Calculated properties

Within r²SCAN with spin–orbit coupling, C<sub>6</sub>H<sub>8</sub>FNO<sub>2</sub> in P4<sub>1</sub> is found to have a SOC-induced valence-band spin splitting of 0.00 meV and a conduction band spin-splitting energy of 0.00 meV.
Within r²SCAN with spin–orbit coupling, La2Bi4O9 in P-3c1 is found to have a SOC-induced valence-band spin splitting of 0.00 meV, a k-linear spin-splitting coefficient of the valence band of 0.00 eV Å, a conduction band spin-splitting energy of 0.00 meV and a spin-splitting parameter α of the conduction band of 0.00 eV Å.
C<sub>10</sub>H<sub>9</sub>N<sub>3</sub>O<sub>2</sub>S in P-1 was studied in r²SCAN with spin–orbit coupling, where its SOC-induced valence-band spin splitting equals 0.00 meV, its k-linear spin-splitting coefficient of the valence band equals 0.00 eV Å, its conduction band spin-splitting energy equals 0.00 meV and its spin-splitting parameter α of the conduction band equals 0.00 eV Å.
Tl<sub>3</sub>ZrSb<sub>3</sub>S<sub>8</sub> in R-3m was studied in r²SCAN with spin–orbit coupling, where its SOC-induced valence-band spin splitting equals 0.00 meV, its k-linear spin-splitting coefficient of the valence band equals 0.00 eV Å, its conduction band spin-splitting energy equals 0.00 meV and its spin-splitting parameter α of the conduction band equals 0.00 eV Å.
Within r²SCAN with spin–orbit coupling, Cs3Mo2O6F3 in P63/mmc is found to have a SOC-induced valence-band spin splitting of 0.00 meV, a k-linear spin-splitting coefficient of the valence band of 0.00 eV Å, a conduction band spin-splitting energy of 0.00 meV and a spin-splitting parameter α of the conduction band of 0.00 eV Å.
Within r²SCAN with spin–orbit coupling, BaSr<sub>4</sub>U<sub>3</sub>O<sub>14</sub> in Cmce is found to have a SOC-induced valence-band spin splitting of 0.00 meV, a k-linear spin-splitting coefficient of the valence band of 0.00 eV Å, a conduction band spin-splitting energy of 0.00 meV and a spin-splitting parameter α of the conduction band of 0.00 eV Å.
Within r²SCAN with spin–orbit coupling, CsZnAlAs<sub>2</sub> in Cmme is found to have a SOC-induced valence-band spin splitting of 0.00 meV, a k-linear spin-splitting coefficient of the valence band of 0.00 eV Å, a conduction band spin-splitting energy of 0.00 meV and a spin-splitting parameter α of the conduction band of 0.00 eV Å.
Hf<sub>3</sub>Pd<sub>4</sub>Bi<sub>4</sub> in I-42m was studied in r²SCAN with spin–orbit coupling, where its SOC-induced valence-band spin splitting equals 30 meV, its k-linear spin-splitting coefficient of the valence band equals 0.54 eV Å, its conduction band spin-splitting energy equals 11 meV and its spin-splitting parameter α of the conduction band equals 0.54 eV Å.
Within r²SCAN with spin–orbit coupling, brownmillerite Sr<sub>2</sub>ScGaO<sub>5</sub> is found to have a SOC-induced valence-band spin splitting of 0.00 meV and a conduction band spin-splitting energy of 0.00 meV.
Within r²SCAN with spin–orbit coupling, BiCu2AlS4 in I-42m is found to have a SOC-induced valence-band spin splitting of 9 meV, a k-linear spin-splitting coefficient of the valence band of 0.18 eV Å, a conduction band spin-splitting energy of 420 meV and a spin-splitting parameter α of the conduction band of 1.8 eV Å.
Within r²SCAN with spin–orbit coupling, Tl<sub>4</sub>PbI<sub>6</sub> in Pbam is found to have a SOC-induced valence-band spin splitting of 0.00 meV, a k-linear spin-splitting coefficient of the valence band of 0.00 eV Å, a conduction band spin-splitting energy of 0.00 meV and a spin-splitting parameter α of the conduction band of 0.00 eV Å.
Within r²SCAN with spin–orbit coupling, Cd<sub>5</sub>Ga<sub>2</sub>Se<sub>8</sub> in I-4m2 is found to have a SOC-induced valence-band spin splitting of 0.00 meV and a conduction band spin-splitting energy of 0.00 meV.
LiTaTeO<sub>6</sub> in R3 was studied in r²SCAN with spin–orbit coupling, where its SOC-induced valence-band spin splitting equals 3 meV, its conduction band spin-splitting energy equals 1 meV and its spin-splitting parameter α of the conduction band equals 0.08 eV Å.
SrAg<sub>6</sub>F<sub>8</sub> in R-3 was studied in r²SCAN with spin–orbit coupling, where its SOC-induced valence-band spin splitting equals 0.00 meV, its k-linear spin-splitting coefficient of the valence band equals 0.00 eV Å, its conduction band spin-splitting energy equals 0.00 meV and its spin-splitting parameter α of the conduction band equals 0.00 eV Å.
Within r²SCAN with spin–orbit coupling, Al<sub>2</sub>Se<sub>5</sub> in C2/m is found to have a SOC-induced valence-band spin splitting of 0.00 meV, a k-linear spin-splitting coefficient of the valence band of 0.00 eV Å, a conduction band spin-splitting energy of 0.00 meV and a spin-splitting parameter α of the conduction band of 0.00 eV Å.
Within r²SCAN with spin–orbit coupling, ZnC<sub>2</sub>O<sub>4</sub> (zinc oxalate) in P2<sub>1</sub>/c is found to have a SOC-induced valence-band spin splitting of 0.00 meV, a k-linear spin-splitting coefficient of the valence band of 0.00 eV Å, a conduction band spin-splitting energy of 0.00 meV and a spin-splitting parameter α of the conduction band of 0.00 eV Å.
Within r²SCAN with spin–orbit coupling, TlAg2AsCl6 in R3 is found to have a SOC-induced valence-band spin splitting of 18 meV, a k-linear spin-splitting coefficient of the valence band of 0.19 eV Å, a conduction band spin-splitting energy of 76 meV and a spin-splitting parameter α of the conduction band of 0.51 eV Å.
Within r²SCAN with spin–orbit coupling, CsTl(SH)<sub>2</sub> in I4/m is found to have a SOC-induced valence-band spin splitting of 0.00 meV, a k-linear spin-splitting coefficient of the valence band of 0.00 eV Å, a conduction band spin-splitting energy of 0.00 meV and a spin-splitting parameter α of the conduction band of 0.00 eV Å.
BaCaCdSe3 in Cmcm was studied in r²SCAN with spin–orbit coupling, where its SOC-induced valence-band spin splitting equals 0.00 meV, its k-linear spin-splitting coefficient of the valence band equals 0.00 eV Å, its conduction band spin-splitting energy equals 0.00 meV and its spin-splitting parameter α of the conduction band equals 0.00 eV Å.
Lu<sub>2</sub>GeO<sub>5</sub> in P2<sub>1</sub>/c was studied in r²SCAN with spin–orbit coupling, where its SOC-induced valence-band spin splitting equals 0.00 meV, its k-linear spin-splitting coefficient of the valence band equals 0.00 eV Å, its conduction band spin-splitting energy equals 0.00 meV and its spin-splitting parameter α of the conduction band equals 0.00 eV Å.
half-Heusler FeTiTe was studied in r²SCAN with spin–orbit coupling, where its SOC-induced valence-band spin splitting equals 0.00 meV and its conduction band spin-splitting energy equals 0.00 meV.
MgO₆Pb₂U in P2₁/c was studied in r²SCAN with spin–orbit coupling, where its SOC-induced valence-band spin splitting equals 0.00 meV, its k-linear spin-splitting coefficient of the valence band equals 0.00 eV Å, its conduction band spin-splitting energy equals 0.00 meV and its spin-splitting parameter α of the conduction band equals 0.00 eV Å.
SrCuInS3 in P21/m was studied in r²SCAN with spin–orbit coupling, where its SOC-induced valence-band spin splitting equals 0.00 meV, its k-linear spin-splitting coefficient of the valence band equals 0.00 eV Å, its conduction band spin-splitting energy equals 0.00 meV and its spin-splitting parameter α of the conduction band equals 0.00 eV Å.
Within r²SCAN with spin–orbit coupling, Ba<sub>3</sub>Rh(CN)<sub>3</sub> in P6<sub>3</sub>/m is found to have a SOC-induced valence-band spin splitting of 0.00 meV, a k-linear spin-splitting coefficient of the valence band of 0.00 eV Å, a conduction band spin-splitting energy of 0.00 meV and a spin-splitting parameter α of the conduction band of 0.00 eV Å.
C7H3AgN2O2S in P21/c was studied in r²SCAN with spin–orbit coupling, where its SOC-induced valence-band spin splitting equals 0.00 meV, its k-linear spin-splitting coefficient of the valence band equals 0.00 eV Å, its conduction band spin-splitting energy equals 0.00 meV and its spin-splitting parameter α of the conduction band equals 0.00 eV Å.
Within r²SCAN with spin–orbit coupling, Cs2Ag2MgBr6 in R-3m is found to have a SOC-induced valence-band spin splitting of 0.00 meV, a k-linear spin-splitting coefficient of the valence band of 0.00 eV Å, a conduction band spin-splitting energy of 0.00 meV and a spin-splitting parameter α of the conduction band of 0.00 eV Å.
Within r²SCAN with spin–orbit coupling, AcAgCr<sub>2</sub>O<sub>8</sub> in P-3m1 is found to have a SOC-induced valence-band spin splitting of 0.00 meV, a k-linear spin-splitting coefficient of the valence band of 0.00 eV Å, a conduction band spin-splitting energy of 0.00 meV and a spin-splitting parameter α of the conduction band of 0.00 eV Å.
Within r²SCAN with spin–orbit coupling, RbCaScF<sub>6</sub> in Imma is found to have a SOC-induced valence-band spin splitting of 0.00 meV, a k-linear spin-splitting coefficient of the valence band of 0.00 eV Å, a conduction band spin-splitting energy of 0.00 meV and a spin-splitting parameter α of the conduction band of 0.00 eV Å.
C<sub>4</sub>H<sub>4</sub>N<sub>6</sub>O<sub>7</sub> in P-1 was studied in r²SCAN with spin–orbit coupling, where its SOC-induced valence-band spin splitting equals 0.00 meV, its k-linear spin-splitting coefficient of the valence band equals 0.00 eV Å, its conduction band spin-splitting energy equals 0.00 meV and its spin-splitting parameter α of the conduction band equals 0.00 eV Å.
Au<sub>2</sub>O(TeO<sub>3</sub>)<sub>2</sub> in Pba2 was studied in r²SCAN with spin–orbit coupling, where its SOC-induced valence-band spin splitting equals 11 meV, its k-linear spin-splitting coefficient of the valence band equals 0.11 eV Å, its conduction band spin-splitting energy equals 7 meV and its spin-splitting parameter α of the conduction band equals 0.18 eV Å.
C<sub>10</sub>H<sub>16</sub>N<sub>6</sub>S in P-1 was studied in r²SCAN with spin–orbit coupling, where its SOC-induced valence-band spin splitting equals 0.00 meV, its k-linear spin-splitting coefficient of the valence band equals 0.00 eV Å, its conduction band spin-splitting energy equals 0.00 meV and its spin-splitting parameter α of the conduction band equals 0.00 eV Å.
C<sub>15</sub>H<sub>12</sub>N<sub>4</sub>O<sub>2</sub> in P-1 was studied in r²SCAN with spin–orbit coupling, where its SOC-induced valence-band spin splitting equals 0.00 meV, its k-linear spin-splitting coefficient of the valence band equals 0.00 eV Å, its conduction band spin-splitting energy equals 0.00 meV and its spin-splitting parameter α of the conduction band equals 0.00 eV Å.